Calculated properties

clean Al(111), ordered monolayer of the thiol C2H6S (R-SH → RS* + ½ H2, R = ethyl), 3.63 molecules/nm², 1 per cell | BEEF-vdW on rev-vdW-DF2 geometries (remark: this kind of calculation missed its lab check; such changes were mostly too negative; a thicker slab binds a little more weakly) | overlayer-induced change in work function ΔW -0.77 eV
clean (0001) facet of α-phase Al₂O₃, ordered monolayer of the thiol C18H38S (R-SH → RS* + H*, R = octadecyl, H* on a surface anion), 5.11 molecules/nm², 1 per cell | r2SCAN+rVV10 on rev-vdW-DF2 geometries (remark: this kind of calculation missed its lab check; such changes were mostly too negative) | work function change upon coating (vacuum level shift, no band bending) 0.80 eV
uncoated rutile-phase TiO₂(110), ordered monolayer of the sulfonic acid C6H6O3S (R-SO3H → RSO3* + H*, R = phenyl, H* on a surface anion), 3.49 molecules/nm², 2 per cell | BEEF-vdW on rev-vdW-DF2 geometries (remark: this kind of calculation missed its lab check; sensitive to the slab's thickness; such changes were mostly too negative) | work function change upon coating (vacuum level shift, no band bending) -1.21 eV
bare tetragonal SrTiO3(001), SrO-ended, ordered monolayer of the phosphonic acid C6H7O3P (R-PO(OH)2 → RPO3H* + H*, R = phenyl, H* on a surface anion), 4.95 molecules/nm², 3 per cell | optB88-vdW on rev-vdW-DF2 geometries (remark: this kind of calculation missed its lab check; such changes were mostly too negative) | work function change upon coating (vacuum level shift, no band bending) 1.56 eV
adsorbate-free NiAl(110), ordered monolayer of the phosphonic acid C12H27O3P (R-PO(OH)2 → RPO3H* + ½ H2, R = dodecyl), 4.33 molecules/nm², 1 per cell | optB88-vdW on rev-vdW-DF2 geometries (remark: this kind of calculation missed its lab check; such changes were mostly too negative; noisy by about 0.05 eV) | overlayer-induced change in work function ΔW -1.90 eV
clean (001) surface of monoclinic HfO₂, ordered monolayer of the sulfonic acid C10H5F17O3S (R-SO3H → RSO3* + H*, R = 1H,1H,2H,2H-perfluorodecyl, H* on a surface anion), 1.9 molecules/nm², 1 per cell | rev-vdW-DF2 (remark: this kind of calculation missed its lab check; such changes were mostly too negative; the surface may rebuild to a lower form; includes a rearrangement of the surface) | work function change upon coating (vacuum level shift, no band bending) -0.32 eV
clean Ni(111), ordered monolayer of the phosphonic acid C6H7O3P (R-PO(OH)2 → RPO3* + H2, R = phenyl), 3.85 molecules/nm², 2 per cell | optB88-vdW on rev-vdW-DF2 geometries (remark: this kind of calculation missed its lab check; such changes were mostly too negative; noisy by about 0.05 eV) | overlayer-induced change in work function ΔW -1.24 eV
bare RuAl(110), ordered monolayer of the alkyne C14H26 (R-C≡CH → RCC* + ½ H2, R = dodecyl), 5.32 molecules per nm², 2 per cell | optB88-vdW on rev-vdW-DF2 geometries (remark: this kind of calculation missed its lab check; r2SCAN+rVV10's magnetism here may be an artefact; such changes were mostly too negative; noisy by about 0.05 eV) | overlayer-induced change in work function ΔW -1.20 eV
clean (001) surface of monoclinic WO₃, ordered monolayer of the phosphonic acid C11H26NO3P (R-PO(OH)2 → RPO3H* + H*, R = 11-aminoundecyl, H* on a surface anion), 1.84 molecules/nm², 1 per cell | BEEF-vdW on rev-vdW-DF2 geometries (remark: this kind of calculation missed its lab check; such changes were mostly too negative; protons moved, so the layer isn't quite the equation's product) | work function change upon coating (vacuum level shift, no band bending) -1.12 eV
clean (001) surface of monoclinic ZrO₂, ordered monolayer of the carboxylic acid C7H6O2 (R-COOH → RCOO* + H*, R = phenyl, H* on a surface anion), 3.73 molecules/nm², 1 per cell | rev-vdW-DF2 (remark: this kind of calculation missed its lab check; such changes were mostly too negative; the surface may rebuild to a lower form; includes a rearrangement of the surface) | work function change upon coating (vacuum level shift, no band bending) -1.98 eV
clean Au(111), ordered monolayer of the alcohol C18H38O (R-OH → RO* + ½ H2, R = octadecyl), 3.92 molecules/nm², 2 per cell | rev-vdW-DF2 (remark: this kind of calculation missed its lab check; such changes were mostly too negative; without the herringbone reconstruction) | overlayer-induced change in work function ΔW -0.82 eV
clean Pt(111), ordered monolayer of the phosphonic acid C6H2F5O3P (R-PO(OH)2 → RPO3H* + ½ H2, R = pentafluorophenyl), 4.28 molecules/nm², 2 per cell | rev-vdW-DF2 (remark: this kind of calculation missed its lab check; such changes were mostly too negative) | overlayer-induced change in work function ΔW -0.44 eV